Q: What does MPB, on r2SCAN with the gap of HSE06 give for vaterite-type LuBO3 (C2/c)?
A: The short-wavelength limit of anomalous group-velocity dispersion in a waveguide is 500 nm.

Task: estimate the r²SCAN result for Th8Al12La6CaNaSi12O20 (0001) (R-3m).
Answer: WF 1.93 eV

Q: What does r²SCAN give for Sc4Ca3O8 (1 1 1) (C2/m)?
A: The surface energy γ is 1.18 J m-2.

Q: What does r2SCAN+rVV10 give for Bi3Th2Te (P4mm)?
A: The density ρ is 10.70 g/cm³, the signed distance to the hull of all other phases (positive above) is -27 meV per atom, the cohesive energy (E_coh) is 4.68 eV atom⁻¹ and the electronic DOS g(EF) is 0.31 per eV per atom.

Task: estimate the r²SCAN result for the (001) surface of MoReSi2 (P4mm).
Answer: surface energy γ 2.59 J m-2

Task: estimate the r2SCAN+rVV10 result for HfSc2B6 (R-3m).
Answer: G-modulus 228 GPa and modulus of elasticity in tension 507 GPa

Task: estimate the HSE06 result for GeSiO4 (I-4).
Answer: volume per atom 15.7 Å³ per atom

Task: estimate the r²SCAN result for Be5Si2N6 (C2/c).
Answer: magnetization M 0.00 Bohr magnetons per atom

Task: estimate the r²SCAN result for Zn2Pt5Ti (P4/mmm).
Answer: G-modulus 89 GPa and modulus of elasticity in tension 235 GPa

Task: estimate the r²SCAN result for K2MgFeC6N6 (P2_1/c).
Answer: magnetization M 0.00 Bohr magnetons per atom

Q: What does r²SCAN give for CoO2 (1 1 0) (P4_2/mnm)?
A: The surface energy γ is 1.23 J m-2.

Q: What does r2SCAN+rVV10 give for AlInMgS4 (P2/m)?
A: The magnetization M is 0.00 Bohr magnetons per atom.